Simulation summary

formula	space group	case	theory	result
tetragonal Pd2AuSn	P4/mmm	-	r2SCAN+SOC	mean atomic volume 17 Å³/atom
monoclinic SrN6	P21/m	uniaxial ε_[100] = +1.5%, ε_⊥ = 0	DFT-PBEsol	median photon energy hν for optical transitions 5.679 eV; energy relative to the unstrained structure 0.508 meV per atom; uniaxial stress (tension positive) 1.131 GPa